First-principles data

## orthorhombic Al1 Zr3 in Pmm2
HSE06 results
remark: doubtful: it includes the strain energy of another functional's geometry
energy of formation: -0.18 eV per atom